Relaxed structures from a DFT study of CoCp(CO)2 adsorbed on bare GaN(10-10)

They can include metastable forms and reference structures, such as a clean host or a free molecule. Learned potentials proposed many of the starting structures, and made any amorphous part.

A slab (C7CoGa48H5N48O2), relaxed in r2SCAN+rVV10 with the first 48 atoms held:
111
Lattice="10.8451 0 0 -4.9375 9.0948 0 0 0 30" pbc="T T F"
N 8.517 0.959 5
N 0.464 2.475 5
N 3.256 3.991 5
N 6.048 5.507 5
N -2.005 7.022 5
N 0.787 8.538 5
Ga 1.319 0.9 5.248
Ga 4.111 2.416 5.248
Ga 6.903 3.932 5.249
Ga -1.15 5.448 5.248
Ga 1.642 6.963 5.248
Ga 4.434 8.479 5.248
Ga 6.825 0.746 5.797
Ga -1.228 2.262 5.797
Ga 1.564 3.777 5.797
Ga 4.356 5.293 5.797
Ga -3.697 6.809 5.797
Ga -0.904 8.325 5.797
N 3.105 0.939 5.881
N 5.897 2.455 5.882
N -2.155 3.97 5.882
N 0.637 5.486 5.881
N 3.429 7.002 5.881
N -4.624 8.518 5.881
N 7.118 0.207 7.729
N -0.935 1.723 7.729
N 1.857 3.238 7.729
N 4.649 4.754 7.729
N -3.404 6.27 7.729
N -0.612 7.786 7.729
Ga -0.011 0.02 7.779
Ga 2.781 1.536 7.779
Ga 5.574 3.052 7.779
Ga -2.48 4.567 7.779
Ga 0.313 6.083 7.779
Ga 3.105 7.599 7.779
N 1.699 0.199 8.649
Ga 8.215 1.515 8.622
N 4.491 1.715 8.649
Ga 0.163 3.03 8.622
N 7.283 3.232 8.65
Ga 2.955 4.546 8.622
N -0.769 4.747 8.649
Ga 5.747 6.062 8.622
N 2.023 6.262 8.649
Ga -2.306 7.577 8.622
N 4.815 7.778 8.649
Ga 0.486 9.093 8.622
Ga 1.391 0.767 10.482
N 8.525 0.963 10.479
Ga 4.195 2.282 10.492
N 0.465 2.478 10.478
Ga 6.983 3.799 10.514
N 3.253 3.99 10.485
Ga -1.075 5.306 10.51
N 6.056 5.514 10.49
Ga 1.712 6.82 10.511
N -2.006 7.016 10.473
Ga 4.503 8.331 10.491
N 0.776 8.535 10.488
Ga 6.808 0.78 11.336
N 3.093 0.945 11.373
Ga -1.245 2.323 11.359
N 5.882 2.482 11.401
Ga 1.528 3.824 11.362
N -2.175 4.013 11.416
Ga 4.347 5.327 11.355
N 0.612 5.522 11.413
Ga -3.68 6.822 11.4
N 3.412 7.026 11.394
Ga -0.932 8.316 11.38
N -4.619 8.531 11.361
N 7.126 0.182 13.233
Ga 2.856 1.591 13.186
N 9.906 1.703 13.212
N 1.882 3.234 13.223
Ga 5.796 9.075 13.168
Ga 5.598 3.03 13.333
N 4.672 4.738 13.26
N -3.356 6.273 13.282
Ga 3.117 7.568 13.321
N -0.636 7.739 13.275
Ga -2.421 4.535 13.376
Ga 0.311 6.004 13.366
Ga 5.34 0.116 13.837
Ga 8.133 1.662 13.862
Ga 2.878 4.707 13.872
Ga 5.699 6.193 13.93
N 1.657 0.261 14.019
N 4.485 1.701 14.109
Ga 0.163 3.024 14.102
N 7.281 3.233 14.142
N 2.016 6.277 14.145
N 4.819 7.79 14.088
N -0.721 4.657 14.184
Ga -2.319 7.617 14.223
C 1.443 0.608 15.34
O 0.869 1.694 15.632
O 6.255 6.247 16.218
C -3.866 7.162 16.315
H 4.102 1.368 16.422
H 0.117 7.926 16.382
Co -2.715 8.384 16.509
C 3.763 0.552 17.047
C -0.686 8.312 16.997
C -1.433 7.538 17.928
C 2.722 0.603 18.035
H -1.323 6.478 18.094
H 2.129 1.471 18.273
C -2.362 8.406 18.582
H -3.089 8.107 19.321

A slab (C7CoGa48H5N48O2), relaxed in r2SCAN+rVV10 with the first 48 atoms held:
111
Lattice="10.8451 0 0 -4.9375 9.0948 0 0 0 30" pbc="T T F"
N 8.517 0.959 5
N 0.464 2.475 5
N 3.256 3.991 5
N 6.048 5.507 5
N -2.005 7.022 5
N 0.787 8.538 5
Ga 1.319 0.9 5.248
Ga 4.111 2.416 5.248
Ga 6.903 3.932 5.249
Ga -1.15 5.448 5.248
Ga 1.642 6.963 5.248
Ga 4.434 8.479 5.248
Ga 6.825 0.746 5.797
Ga -1.228 2.262 5.797
Ga 1.564 3.777 5.797
Ga 4.356 5.293 5.797
Ga -3.697 6.809 5.797
Ga -0.904 8.325 5.797
N 3.105 0.939 5.881
N 5.897 2.455 5.882
N -2.155 3.97 5.882
N 0.637 5.486 5.881
N 3.429 7.002 5.881
N -4.624 8.518 5.881
N 7.118 0.207 7.729
N -0.935 1.723 7.729
N 1.857 3.238 7.729
N 4.649 4.754 7.729
N -3.404 6.27 7.729
N -0.612 7.786 7.729
Ga -0.011 0.02 7.779
Ga 2.781 1.536 7.779
Ga 5.574 3.052 7.779
Ga -2.48 4.567 7.779
Ga 0.313 6.083 7.779
Ga 3.105 7.599 7.779
N 1.699 0.199 8.649
Ga 8.215 1.515 8.622
N 4.491 1.715 8.649
Ga 0.163 3.03 8.622
N 7.283 3.232 8.65
Ga 2.955 4.546 8.622
N -0.769 4.747 8.649
Ga 5.747 6.062 8.622
N 2.023 6.262 8.649
Ga -2.306 7.577 8.622
N 4.815 7.778 8.649
Ga 0.486 9.093 8.622
Ga 1.396 0.756 10.509
N 8.523 0.962 10.485
Ga 4.185 2.275 10.512
N 0.468 2.474 10.48
Ga 6.968 3.79 10.494
N 3.254 3.992 10.491
Ga -1.079 5.318 10.484
N 6.055 5.511 10.479
Ga 1.726 6.827 10.496
N -2.007 7.022 10.471
Ga 4.514 8.336 10.512
N 0.778 8.533 10.483
Ga 6.806 0.777 11.339
N 3.085 0.974 11.405
Ga -1.221 2.279 11.37
N 5.884 2.482 11.405
Ga 1.55 3.784 11.372
N -2.154 3.986 11.371
Ga 4.353 5.326 11.361
N 0.621 5.496 11.385
Ga -3.712 6.866 11.374
N 3.413 7.023 11.402
Ga -0.952 8.36 11.366
N -4.644 8.557 11.401
N 7.142 0.177 13.237
Ga 8.261 4.559 13.181
Ga 0.376 6.152 13.204
N 7.431 6.273 13.203
N -0.61 7.781 13.225
N -0.894 1.69 13.269
Ga 5.585 3.02 13.343
N 1.864 3.194 13.277
N 4.666 4.731 13.26
Ga 3.143 7.565 13.33
Ga 2.792 1.446 13.353
Ga -4.887 9.043 13.355
Ga 5.349 0.147 13.838
Ga 8.158 1.644 13.86
Ga 2.883 4.673 13.872
N -0.806 4.787 13.991
Ga 5.682 6.193 13.963
N 4.495 1.714 14.148
Ga 0.148 3.053 14.059
N 7.312 3.229 14.1
N 2.01 6.249 14.123
N 1.729 0.14 14.168
Ga -2.319 7.583 14.213
N 4.806 7.781 14.151
C -0.848 4.842 15.366
O -0.277 3.826 15.906
O 6.481 5.58 15.979
C 7.621 5.831 16.111
H 1.02 7.237 16.113
H 3.942 0.014 16.209
Co -1.623 6.296 16.329
C 0.158 7.254 16.77
C -0.903 8.202 16.794
C -0.118 6.262 17.774
C -1.841 7.774 17.778
H 0.482 5.386 17.963
H -2.775 8.265 18.004
C -1.336 6.589 18.399
H -1.831 6.016 19.166

A slab (C7CoGa48H5N48O2), relaxed in r2SCAN+rVV10 with the first 48 atoms held:
111
Lattice="10.8451 0 0 -4.9375 9.0948 0 0 0 30" pbc="T T F"
N 8.517 0.959 5
N 0.464 2.475 5
N 3.256 3.991 5
N 6.048 5.507 5
N -2.005 7.022 5
N 0.787 8.538 5
Ga 1.319 0.9 5.248
Ga 4.111 2.416 5.248
Ga 6.903 3.932 5.249
Ga -1.15 5.448 5.248
Ga 1.642 6.963 5.248
Ga 4.434 8.479 5.248
Ga 6.825 0.746 5.797
Ga -1.228 2.262 5.797
Ga 1.564 3.777 5.797
Ga 4.356 5.293 5.797
Ga -3.697 6.809 5.797
Ga -0.904 8.325 5.797
N 3.105 0.939 5.881
N 5.897 2.455 5.882
N -2.155 3.97 5.882
N 0.637 5.486 5.881
N 3.429 7.002 5.881
N -4.624 8.518 5.881
N 7.118 0.207 7.729
N -0.935 1.723 7.729
N 1.857 3.238 7.729
N 4.649 4.754 7.729
N -3.404 6.27 7.729
N -0.612 7.786 7.729
Ga -0.011 0.02 7.779
Ga 2.781 1.536 7.779
Ga 5.574 3.052 7.779
Ga -2.48 4.567 7.779
Ga 0.313 6.083 7.779
Ga 3.105 7.599 7.779
N 1.699 0.199 8.649
Ga 8.215 1.515 8.622
N 4.491 1.715 8.649
Ga 0.163 3.03 8.622
N 7.283 3.232 8.65
Ga 2.955 4.546 8.622
N -0.769 4.747 8.649
Ga 5.747 6.062 8.622
N 2.023 6.262 8.649
Ga -2.306 7.577 8.622
N 4.815 7.778 8.649
Ga 0.486 9.093 8.622
Ga 1.391 0.767 10.482
N 8.518 0.961 10.485
Ga 4.198 2.278 10.491
N 0.461 2.476 10.478
Ga 6.984 3.795 10.512
N 3.249 3.986 10.48
Ga -1.072 5.307 10.51
N 6.056 5.514 10.488
Ga 1.71 6.824 10.514
N -2 7.02 10.473
Ga 4.5 8.336 10.492
N 0.776 8.536 10.49
Ga 4.337 5.326 11.337
Ga 6.801 0.773 11.356
N 3.091 0.942 11.361
Ga -1.248 2.317 11.362
N 5.886 2.482 11.395
Ga 1.522 3.826 11.359
N -2.173 4.011 11.413
N 0.611 5.526 11.416
Ga -3.675 6.828 11.38
N 3.414 7.031 11.401
Ga -0.925 8.317 11.4
N -4.623 8.532 11.373
Ga 2.869 1.599 13.168
N 9.899 1.701 13.223
N 1.875 3.232 13.212
N 4.665 4.735 13.234
Ga 5.809 9.083 13.185
N 7.118 0.179 13.261
Ga 5.592 3.024 13.323
N -3.353 6.265 13.273
Ga 3.108 7.567 13.334
N -0.642 7.747 13.282
Ga -2.414 4.526 13.367
Ga 0.307 6.016 13.377
Ga 5.692 6.199 13.837
Ga 5.337 0.11 13.931
Ga 8.121 1.667 13.872
Ga 2.875 4.697 13.863
N 1.669 0.27 14.018
N 4.478 1.718 14.089
Ga 0.166 3.027 14.102
N 7.274 3.245 14.145
N 2.022 6.266 14.143
N 4.829 7.779 14.11
N -0.722 4.658 14.185
Ga -2.335 7.61 14.222
C 1.493 0.638 15.339
O 0.897 1.711 15.631
O 0.042 8.764 16.225
H 6.794 5.784 16.322
C -1.12 8.652 16.319
H 5.287 8.028 16.454
Co -2.773 8.355 16.506
C 6.96 6.646 16.956
C 6.158 7.817 17.058
C -2.805 6.773 17.873
H -2.003 6.062 18
C -4.107 8.661 18.065
H 0.471 0.543 18.344
C -2.961 8.011 18.57
H -2.282 8.405 19.31
